First-principles data

A neutral B-on-Ga antisite in GaAl2BAs4 (Pmm2) (64-atom cell) was studied in DFT-r2SCAN, where its mean outward shift of the defect site's first shell of neighbours equals -0.271 Å and its largest shift of a host atom equals 0.276 Å. Neutral antisite lithium on the scandium sublattice (Li_Sc) in Na2LiScCl6 (No. 146) (40-atom cell) was studied in DFT-r2SCAN, where its mean outward shift of the defect site's first shell of neighbours equals -0.008 Å and its largest shift of a host atom equals 1.760 Å. Neutral antisite indium on the gallium sublattice (In_Ga) (next to 1 In and 3 Se) in In2Ga2SeTe3 (No. 156) (32-atom cell) was studied in rVV10, where its mean outward shift of the defect site's first shell of neighbours equals 0.134 Å and its largest shift of a host atom equals 0.136 Å. Within DFT-r2SCAN, a neutral In vacancy (site 1 of 5) in In5GaAs3Sb3 (P3m1) (36-atom cell) is found to have a mean outward shift of the defect site's first shell of neighbours of -0.470 Å and a largest shift of a host atom of 0.475 Å. Within DFT-r2SCAN, neutral antisite vanadium on the zirconium sublattice (site 2 of 2) in Hf3Zr4VN8 (No. 166) (32-atom cell) is found to have a mean outward shift of the defect site's first shell of neighbours of -0.023 Å and a largest shift of a host atom of 0.078 Å. Within DFT-r2SCAN, a neutral vacancy on the arsenic sublattice (V_As) (site 1 of 3) in ordered GaAs0.375Sb0.625 (No. 1) (32-atom cell) is found to have a mean outward shift of the defect site's first shell of neighbours of -0.185 Å and a largest shift of a host atom of 0.806 Å. A neutral vacancy on the zinc sublattice (V_Zn) (14-fold site) in MgCu3Zn9 (No. 2) (26-atom cell) was studied in DFT-r2SCAN, where its mean outward shift of the defect site's first shell of neighbours equals -0.029 Å and its largest shift of a host atom equals 0.193 Å. Neutral antisite copper on the tantalum sublattice (Cu_Ta) in TaCuGe2 (No. 129) (32-atom cell) was studied in DFT-r2SCAN, where its mean outward shift of the defect site's first shell of neighbours equals -0.009 Å and its largest shift of a host atom equals 0.057 Å. Within DFT-r2SCAN, a neutral vacancy on the platinum sublattice (V_Pt) (site 2 of 3) in Mg2Pt5Au (No. 55) (32-atom cell) is found to have a mean outward shift of the defect site's first shell of neighbours of -0.035 Å and a largest shift of a host atom of 0.139 Å. Within DFT-r2SCAN, a neutral Al vacancy (site 1 of 3) in In2Al3BAs6 (Cm) (36-atom cell) is found to have a mean outward shift of the defect site's first shell of neighbours of -0.050 Å and a largest shift of a host atom of 0.383 Å. Within DFT-r2SCAN, a neutral vacancy on the nickel sublattice (V_Ni) in MoCo2Ni (No. 139) (32-atom cell) is found to have a mean outward shift of the defect site's first shell of neighbours of -0.031 Å and a largest shift of a host atom of 0.069 Å. Within DFT-r2SCAN, neutral antisite aluminum on the titanium sublattice (Al_Ti) (6-fold site) in Ti3Al3Si2C4 (No. 164) (48-atom cell) is found to have a mean outward shift of the defect site's first shell of neighbours of 0.004 Å. A neutral vacancy on the iodine sublattice (V_I) in RuI3 (No. 162) (24-atom cell) was studied in r2SCAN+D3(BJ), where its mean outward shift of the defect site's first shell of neighbours equals 0.113 Å and its largest shift of a host atom equals 0.148 Å. Within DFT-HSE06, a neutral vacancy on the oxygen sublattice (V_O) in Ac2MnO2Se2 (No. 2) (28-atom cell) (remark: doubtful: a label or description may not fit the structure that was computed) is found to have a mean outward shift of the defect site's first shell of neighbours of -0.103 Å. A neutral In vacancy in Co3In2O8 (C2/m) (26-atom cell) was studied in DFT-r2SCAN, where its mean outward shift of the defect site's first shell of neighbours equals 0.118 Å and its largest shift of a host atom equals 0.174 Å. Within DFT-r2SCAN, a neutral vacancy on the rhodium sublattice (V_Rh) (5-fold site) in ZrRh6Ge4 (No. 187) (33-atom cell) is found to have a mean outward shift of the defect site's first shell of neighbours of -0.069 Å and a largest shift of a host atom of 0.161 Å.